Computed values

At the harmonic transition-state theory on r2SCAN+rVV10//rev-vdW-DF2 level, the MoO(a) → Mo(a) + O(a) dissociation step on the Mo(321) facet (remark: the same calculation in rev-vdW-DF2 missed its lab check on barriers) shows a lg(k_fwd/s⁻¹) at 200 °C of 6.3, a lg(k_fwd/s⁻¹) at 300 °C of 7.5, a lg(k_fwd/s⁻¹) at 400 °C of 8.3 and a log10 of the reverse rate coefficient in s⁻¹ per surface site at 300 °C, for unit coverages of the reacting species of 9.1. At the r2SCAN level, a single F-for-O substitution in a low-density model of amorphous InGaZnO4 at 5.24 g/cm³ (charge -1, as a fluoride ion, with two electrons trapped near it, with F bonded to In at 2.11 Å, In at 2.14 Å) (remark: a learned potential made the glass; in a larger cell the conduction band may take its electrons) shows a highest local vibrational mode frequency of the defect (harmonic, frozen host) of 422 cm⁻¹ and a Bader effective charge of that F of -0.82 e. At the r2SCAN level, H_i in a-In-Sn-O (In:Sn = 9:1) (simulation cell of 153 atoms, sample ID 5, Fermi level at the conduction band bottom, energies vs. ½H2) (remark: a learned potential made the glass; the activation energy is too high, to judge by measurements) shows a combined formation (lowest) and long-range migration energy, E_f + Eb, in the +1 charge state of -0.39 eV. At the DLPNO-CCSD(T)/CBS//B3LYP-D4 plus ωB97M-V/SMD solvation with no outer waters and a literature proton hydration energy level, aqueous H⁺ dissociation ([VO2Cl(H2O)3] = [VO2Cl(OH)]⁻ + 2 H2O + H⁺) (remark: the same calculation in ωB97M-V/SMD missed its lab check; the method's mean absolute error on like measurements is 4.4 log units; a large T1 diagnostic) shows a pK_a at 25 °C of -2.6.